Compound	Symmetry	System	Method	Result
Pd2 Te3	R3̄, no. 148	(112̄0) slab, 10.6 Å thick film	DFT (LDA)	E_vac − E_F 5.13 eV
Al8 C3 N4	R3̄m, no. 166	B_C (6-fold site), 1 out of 9	hybrid DFT (HSE06)	substitutional energy -0.38 eV